Simulation summary

the study of adsorption in HSE06 (starting from r2SCAN's structures) run on monoclinic Pd₈Bi₂Sb(511̄) surface (#12) finished: adsorption energy of S by HSE06 = -1.145 eV
the study of adsorption in HSE06 (starting from r2SCAN's structures) run on monoclinic CaCuGa(001) surface (#12) finished: adsorption energy of S by HSE06 = -1.797 eV
the study of adsorption in HSE06 (starting from r2SCAN's structures) run on cubic Cu₇Al(111) surface (#225) finished: adsorption energy of S by HSE06 = -0.973 eV
the study of adsorption in HSE06 (starting from r2SCAN's structures) run on Li5GeAs3 (C2/c), (100) surface finished: adsorption energy of S by HSE06 = -0.34 eV
the study of adsorption in HSE06 (starting from r2SCAN's structures) run on IrPdB (Fdd2), (101) surface (remark: on one of two sides that nearly tie) finished: adsorption energy of S by HSE06 = -1.76 eV
the study of adsorption in HSE06 (starting from r2SCAN's structures) run on η2-CuAl(010) surface (#12) finished: adsorption energy of S by HSE06 = -1.613 eV